Crystal, Space group, Theory, Conduction-band effective mass [m₀]
Ag₂AuTlTiO₄, "P4̄2m, #111", DFT-r2SCAN, 0.67